DFT (r2SCAN) predicts that the (0001) Ge2Ta surface [P6222] has a surface formation energy of 1.85 J m-2.